DFT results

the sublimation 1/3 Sn3(Me)6S3(s) → SnC2H6S(g), molecular crystal, space group P21/c, 8 formula units per primitive cell by rev-vdW-DF2 (remark: this method missed its lab check on differences between like compounds; probably too high, as the crystal has no thermal expansion or disorder) -> S$_{gas}$ − S$_{solid}$ at 298 K and 1 bar 196 J/(mol K)